Computed values

According to r²SCAN, O substituting for Se next to H at an interstitial site (O<sub>Se</sub>–H<sub>i</sub>) in 2H-WSe<sub>2</sub> (2H polytype, at the measured lattice, charge 0, C3v symmetry, local vibrational mode: the 3rd highest of 4) has a mode kinetic energy fraction on the defect O of 0.86, a mode kinetic energy fraction on the defect H of 0.06, a mode KE fraction on one W at 2.19 Å from defect O (max. of 3 values) of 0.03, a kinetic energy fraction of the mode localized on the 2nd largest contributor of the 3 W neighbors at 2.19 Å from the defect O of 0.02, a kinetic energy fraction of the mode localised on the 3rd largest contributor of the 3 W neighbours at 2.19 Å from the defect O of 0.02 and a tilt of the defect O atom's oscillation direction away from the c-axis of 2 degrees.

At the HSE06 level, Pb on Cd's site in zinc-blende CdTe (space group F-43m) (net spin 1 μB at charge +1 and 0 μB at charge 0) (remark: such values missed their lab check) shows a luminescence band width at 0 K for capture of an electron by the defect with charge +1 of 0.13 eV and a spectral width of the emission at T = 0 K (h⁺ capture, initial q = 0) of 0.12 eV.

According to PBEsol with a finer k-mesh on r2SCAN+rVV10 geometries, (001)-oriented polar orthorhombic Hf<sub>0.5</sub>Zr<sub>0.5</sub>O<sub>2</sub> (space group Pca2_1) between short-circuited (110)-oriented tungsten electrodes (8 cation planes thick, ordered alloy, bcc W strained to fit the film, abrupt single-domain model, polarization counted from cubic fluorite, with Sr in place of all the outermost cations and 1 O removed for each outermost cation at its top interface, at the bottom electrode) (remark: the same calculation in r2SCAN+rVV10 missed its lab check; includes any change in the interface's bonding) has a Φ<sub>n</sub>(P away from electrode) − Φ<sub>n</sub>(P toward electrode) of -0.18 eV.

At the PBEsol + non-self-consistent spin-orbit coupling on rescaled r2SCAN geometries level, a substrate-free layer, 0.64 nm thick, parallel to the (110) plane of cubic OsAl (space group Pm-3m) (3 atomic layers thick, [001] transport direction, T = 300 K) (remark: not checked against measurements) shows a ballistic conductance per unit width at E − E<sub>F</sub> = -0.2 eV of 7.76 G₀/nm, a ballistic conductance per unit width at E − E<sub>F</sub> = -0.1 eV of 8.45 G₀/nm, a ballistic conductance per unit width at E − E<sub>F</sub> = +0.1 eV of 8.44 G₀/nm and a ballistic conductance per unit width at E − E<sub>F</sub> = +0.2 eV of 7.53 G₀/nm.

At the r2SCAN+rVV10 level, a gain peak (mostly the N-H stretch of weakly hydrogen-bonded NH2 bonded to Si) in the infrared difference spectrum (after less before, reacting groups only, field normal to the surface, 20 cm-1 line width) of the step N-H* + HfI4 → N-HfI3* + HI on β-Si<sub>3</sub>N<sub>4</sub>(0001) surface terminated with 6.0 NH<sub>2</sub> and 6.0 NH per nm² (computational cell 1.5 nm² in area) (remark: not checked against measurements; the product may have lower forms) shows an IR intensity gained per cell (single-line equivalent at equal height) of 29 km/mol.

At the r2SCAN+rVV10 level, a 6-atom Sn cluster on W(110), with half a layer of O in threefold hollows (2×1) (unreacted with the surface) (remark: this method missed its lab check; the flat form isn't level) shows an energy of the heaped or upright form relative to the flat-lying form of 0.70 eV.

According to rev-vdW-DF2//r2SCAN+rVV10, the reaction HBr(g) → Br(surface) + 1/2 H2(g) on initially clean Rh(111) after adsorption of 1.3 Br atoms per nm² (periodic surface cell, 0.75 nm² in area) (remark: r2SCAN+rVV10 missed its lab check; its electronic state is in doubt; r2SCAN+rVV10's magnetism here may be an artefact) has an integral reaction energy at this coverage, averaged from zero coverage of -1.71 eV.

According to r²SCAN, P_Si substitutional defect at the coincidence-site interface of tetragonal-phase MoSi<sub>2</sub>(110) and Ta-terminated WC-structured TaN(0001) (most favorable segregation site, 1 solute per 0.71 nm², supercell with 4:9 surface cells, rotation angle 0.1°, in-plane strains in TaN of 2.8% and 2.5%) (remark: an idealized interface, with no sites tried inside the TaN) has a shortest P–Mo interatomic distance involving the solute of 2.42 Å, a shortest P–Ta interatomic distance involving the solute of 2.47 Å, a shortest P–Si interatomic distance involving the solute of 2.49 Å, a Bader charge on the P solute atom of -1.00 e and a Voronoi volume of the P solute of 13.2 Å^3.

According to r2SCAN+rVV10//rev-vdW-DF2, dissociation of adsorbed Si<sub>3</sub>H<sub>8</sub> into SiH<sub>3</sub>SiH<sub>2</sub>SiH<sub>2</sub>* and H* on Si-terminated WSi<sub>2</sub>(112) (tetragonal phase) bearing 4.0 N(CH<sub>3</sub>)<sub>2</sub> per nm² (slab area 1.24 × 10⁻¹⁴ cm² per cell) (remark: the same calculation in rev-vdW-DF2 missed its lab check on clean surfaces' barriers) has an activation barrier relative to the adsorbed reactant of 0.73 eV, an E<sub>TS</sub> − E(separately adsorbed products) of 1.47 eV, an E<sub>TS</sub> relative to the gas-phase reactant of 0.29 eV and an E<sub>TS</sub>(covered) − E<sub>TS</sub>(clean), both relative to the gas phase of 0.54 eV.

According to binary-encounter-Bethe (BEB) theory on G0W0 levels//ωB97X-D3(BJ), gaseous In(NMe2) (name: (dimethylamido)indium) (remark: not checked against measurements) has a Maxwellian EII rate coefficient at kT_e = 2 eV of 9.1e-16 m³/s, a Maxwellian EII rate coefficient at kT_e = 3 eV of 5.1e-15 m³/s, a Maxwellian EII rate coefficient at kT_e = 5 eV of 2.5e-14 m³/s and a Maxwellian EII rate coefficient at kT_e = 10 eV of 1.1e-13 m³/s.

At the PBEsol level, Cu diffusion along the coincidence interface of Al(111) with N-terminated TiN(111) (matched at 13:12 surface cells, rotated by 16.1°, TiN strained by -1.7% and -1.7%) (remark: the same calculation in r2SCAN missed its lab check; an idealized interface; the clean interface may be only metastable) shows a substitutional Cu energy relative to the most stable Cu site there of 0.00 eV, an energy of the Cu_Al–V_Al pair relative to the most stable Cu state there of 0.67 eV and a ΔE of the Cu interstitial or interstitialcy vs. the most stable Cu configuration there of 0.75 eV.

According to rev-vdW-DF2, Zr(CH3NCH2)(N(CH3)2)2Cp adsorbed on Al-terminated D023-ZrAl3(110) (remark: this method missed its lab check) has an E<sub>f</sub> (vs. Zr(s), CH<sub>4</sub>(g), NH<sub>3</sub>(g), H<sub>2</sub>(g)) of 7.18 eV.

At the LDA level, rutile TiO<sub>2</sub>–ZrO<sub>2</sub> with (101) superlattice ordering (1/3 cation-layer stacking, stress-free Pc structure, axes of the ideal rutile cell) (remark: the same calculation in PBEsol on the r2SCAN+rVV10 structure missed its lab check) shows an electronic contribution to the permittivity along a of 5.31, an electronic dielectric constant ε<sub>∞</sub> along b of 5.40 and an ε<sub>∞</sub> (E ∥ c) of 6.05.

At the PBEsol on HSE06 geometries level, Tc on Ga's site in wurtzite GaN (space group P63mc) (charge +2, spin 1, about C3v symmetry, nucleus: Ga with 4 N at 1.94 to 1.95 Å, 5.24 Å from the atom with the most spin) shows a ⁶⁹Ga nuclear quadrupole coupling eQV_zz/h of -1.80 MHz and a Voronoi spin population of the atom of 0.000 electrons.

According to r²SCAN, an O atom (of a hydroxyl; neighbours In at 2.18 Å (which has 6 O), In at 2.19 Å (6 O); H at 0.970 Å; 0.97 Å from the defect) at interstitial H (charge +1; as a hydroxyl; nearest metals In at 2.7 Å, In at 2.8 Å, Zn at 2.9 Å, Zn at 2.9 Å and Ga at 3.1 Å) in amorphous 1:1:2 indium-gallium-zinc oxide (remark: such values missed their lab check; a learned potential made the glass) has a ¹⁷O quadrupole coupling C_Q (eQV_zz/h) of -6.56 MHz and an electric field gradient asymmetry parameter of 0.74.

At the r²SCAN level, a Zn atom (with a share of the trapped electrons; neighbours O at 2.03, 2.09 and 2.11 Å; nearest metal Zn at 2.42 Å; 4.84 Å from the defect) at an O vacancy holding one H (charge -1; as H on metal; the missing O was bonded to 3 In and 2 Zn; nearest metals In at 1.8 Å, Zn at 2.1 Å, In at 2.3 Å, In at 2.8 Å and Zn at 2.9 Å) in amorphous In-Zn-O with In:Zn = 1:2 (remark: not checked against measurements; a learned potential made the glass; it may ionize in a larger cell; metals trap two of the electrons, and in HSE06 such forms are almost never as stable as charge +1; without the cell's charged background, about 0.2 eV higher per unit of positive charge; with the core hole its sign may differ) shows an initial-state Zn 1s binding energy relative to the average for zinc in the defect-free film of 0.79 eV and an initial-state Zn 1s core-level binding energy shift relative to the same atom in the defect-free structure of 0.36 eV.